DFT results

MgTiW(PO4)3 (space group Cc) / r2SCAN+U / G-modulus 42.9 GPa / elastic modulus 116 GPa / Poisson ratio (ν) 0.35 / density ρ 3.98 g/cc / B 128 GPa / Ranganathan–Ostoja-Starzewski anisotropy index 0.30
Ba2CoN2 (space group I4/mmm) / r2SCAN / G-modulus 27.3 GPa / elastic modulus 71.5 GPa / Poisson ratio (ν) 0.31 / density ρ 5.46 g/cc / B 61.5 GPa / Ranganathan–Ostoja-Starzewski anisotropy index 0.36
CsCu3TiSe4 (space group P21/m) / r2SCAN+rVV10 / G-modulus 12.2 GPa / elastic modulus 32.1 GPa / Poisson ratio (ν) 0.31 / density ρ 5.29 g/cc / B 25.7 GPa / Ranganathan–Ostoja-Starzewski anisotropy index 4.9
ThCoSb (space group F-43m) / r2SCAN / G-modulus 51.2 GPa / elastic modulus 134 GPa / Poisson ratio (ν) 0.31 / density ρ 9.98 g/cc / B 117 GPa / Ranganathan–Ostoja-Starzewski anisotropy index 2.1
LaNiCuZn (space group R3m) / r2SCAN / G-modulus 27.4 GPa / elastic modulus 73.9 GPa / Poisson ratio (ν) 0.35 / density ρ 7.28 g/cc / B 81.3 GPa / Ranganathan–Ostoja-Starzewski anisotropy index 0.83
Au2InAl2 (space group P63/mmc) / r2SCAN / G-modulus 28.0 GPa / elastic modulus 76.9 GPa / Poisson ratio (ν) 0.37 / density ρ 9.46 g/cc / B 102 GPa / Ranganathan–Ostoja-Starzewski anisotropy index 2.0
SrMg2AgAu4 (space group R-3m) / r2SCAN / G-modulus 18.0 GPa / elastic modulus 49.4 GPa / Poisson ratio (ν) 0.37 / density ρ 10 g/cc / B 61.2 GPa / Ranganathan–Ostoja-Starzewski anisotropy index 3.3
CrPSeS3 (space group C2/m) / r2SCAN+rVV10 / G-modulus 20.7 GPa / elastic modulus 51.2 GPa / Poisson ratio (ν) 0.23 / density ρ 3.42 g/cc / B 26.2 GPa / Ranganathan–Ostoja-Starzewski anisotropy index 3.7
Nb5S2 (space group I4/mmm) / r2SCAN+rVV10 / G-modulus 34.7 GPa / elastic modulus 94.2 GPa / Poisson ratio (ν) 0.36 / density ρ 7.32 g/cc / B 92.8 GPa / Ranganathan–Ostoja-Starzewski anisotropy index 11
Pb3Sb2Te2S4 (space group R-3m) / r2SCAN+rVV10 / G-modulus 24.9 GPa / elastic modulus 61.9 GPa / Poisson ratio (ν) 0.24 / density ρ 6.75 g/cc / B 39.0 GPa / Ranganathan–Ostoja-Starzewski anisotropy index 1.2
NH4NaMnP2O7·3H2O (space group Cc) / r2SCAN+U / G-modulus 26.3 GPa / elastic modulus 66.6 GPa / Poisson ratio (ν) 0.27 / density ρ 2.43 g/cc / B 46.8 GPa / Ranganathan–Ostoja-Starzewski anisotropy index 0.14
Ba3SrS4 (space group P4/mmm) / r2SCAN+rVV10 / G-modulus 28.1 GPa / elastic modulus 70.5 GPa / Poisson ratio (ν) 0.26 / density ρ 4.15 g/cc / B 48.0 GPa / Ranganathan–Ostoja-Starzewski anisotropy index 0.89